First-principles data

We ran r2SCAN+rVV10 on SrLa2ZrO6 in R-3 and found that its electron effective mass is 0.60 electron masses.
When Sc$_3$O (scandium oxide) in P6$_3$22 is calculated with DFT-PBEsol, the elastic constant C33 is 171.8 GPa, the elastic constant C44 is 53.76 GPa, the Poisson's ratio (Hill average) is 0.257, the longitudinal speed of sound in a polycrystal is 6.645 km/s, the transverse speed of sound in a polycrystal is 3.799 km/s and the elastic Debye temperature is 486.1 K.
We ran PET-MAD-S 1.6 (machine-learned potential) on MgScPtZn in F-43m and found that its formation energy is -0.78 eV per atom.
When La4NiPt3Bi4 in P-43m is calculated with MACE-MPA-0 (machine-learned potential), the shear modulus (Hill average) is 33.97 GPa, the Young's modulus (Hill average) is 89.57 GPa, the highest zone-centre vibration of the computed cell is 128.8 cm⁻¹, the energy of mixing from LaNiBi and LaPtBi in the F-43m structure is 4.922 meV/atom, the Poisson's ratio (Hill average) is 0.318 and the longitudinal speed of sound in a polycrystal is 3.516 km/s.